Task: estimate the r²SCAN result for slip by 1/6[11-2] on (111) in InAs in F-43m (in the glide set, under 2% tensile biaxial strain in the plane) (remark: not checked against measurements).
Answer: unstable stacking fault energy γ_usf with relaxation only normal to the slip plane 965 mJ/m², fractional slip displacement at the energy maximum, relaxed only along the plane normal 0.5, maximum restoring stress, relaxation along the plane normal only 12.22 GPa and generalised stacking fault energy at complete slip, with relaxation restricted to the normal direction 40.0 mJ/m²